We ran PBEsol on Al1 B4 Ti1 (#191) (+3% biaxial (11-20) strain at constant perpendicular cell length) and found that its N(E) within ~0.4 eV of E_F is 0.215 states/eV per atom, its strain energy is 25.29 meV per atom and its ⟨σ_∥⟩ (tension positive) is 15.08 GPa.
When Hf1 Pt2 S10 Ta2 (#12) is calculated with LDA, the N(E) within ~0.4 eV of E_F is 0.298 states/eV per atom.
When Mo3 Re1 Sn4 W4 (#38) (+1.5% biaxial (100) strain at constant perpendicular cell length) is calculated with PBEsol, the N(E) within ~0.4 eV of E_F is 0.444 states/eV per atom, the strain energy is 9.623 meV per atom and the ⟨σ_∥⟩ (tension positive) is 5.160 GPa.
When Ir4 Mg2 Si4 Sr1 (#121) is calculated with mTASK, the N(E) within ~0.4 eV of E_F is 0.342 states/eV per atom.
We ran PBEsol+SOC on Al11 Cr4 (#2) and found that its N(E) within ~0.4 eV of E_F is 0.564 states/eV per atom, its maximum atom-resolved spin moment is 1.585 μB and its largest absolute orbital contribution to an atom's magnetic moment is 0.005 μB.
We ran HSE06 on VMo2Si3C6 (P3m1) (+1% uniaxial strain along [1-100]) and found that its N(E) within ~0.4 eV of E_F is 0.203 states/eV per atom.
We ran r²SCAN+SOC on ordered Ba0.5Ca0.5Pb2 (#62) and found that its N(E) within ~0.4 eV of E_F is 0.466 states/eV per atom.
When FeSi5 (I4/mcm) (-3% biaxial strain in the (001) plane) is calculated with AM05, the N(E) within ~0.4 eV of E_F is 0.489 states/eV per atom.
We ran rev-vdW-DF2 on Pt1 S10 W4 (#12) and found that its N(E) within ~0.4 eV of E_F is 0.282 states/eV per atom.
When Ge3 N2 Sc8 Sn1 (#38) is calculated with r²SCAN+SOC, the N(E) within ~0.4 eV of E_F is 0.651 states/eV per atom.
When Au1 In1 Ni8 Sn2 (#156) (pressure: 8 GPa) is calculated with r²SCAN+SOC, the N(E) within ~0.4 eV of E_F is 0.751 states/eV per atom.
We ran N12 on BaSrAu2Sn (C2) (Imm2 order with 100% unlike pairs) and found that its N(E) within ~0.4 eV of E_F is 0.405 states/eV per atom.
We ran vdW-DF3-opt2 on As4 S1 Sc6 Te1 (#12) (under uniaxial strain of +2% in the [001] direction) and found that its N(E) within ~0.4 eV of E_F is 0.372 states/eV per atom.
We ran SOGGA on Ge1 Li2 Sn3 Te6 (#12) and found that its N(E) within ~0.4 eV of E_F is 0.363 states/eV per atom.
We ran rev-vdW-DF2 on Ta2WVTe8 (P3m1) (+1.6% biaxial strain in the (0001) plane, other dimensions held) (remark: doubtful) and found that its N(E) within ~0.4 eV of E_F is 0.551 states/eV per atom and its strain energy is 5.386 meV per atom.
We ran v2-sregTM on Fe4 Mn1 Pd4 Pt3 (#47) (remark: not the ground state) and found that its N(E) within ~0.4 eV of E_F is 0.791 states/eV per atom, its spin polarization near E_F is -48.05 % and its maximum atom-resolved spin moment is 3.710 μB.